Simulation summary

Compound, Space group, Case, Theory, E_surf [J m-2]
Y2CuGa, P4/mmm, "(110) surface, 12.1 Å film", PBEsol, 1.2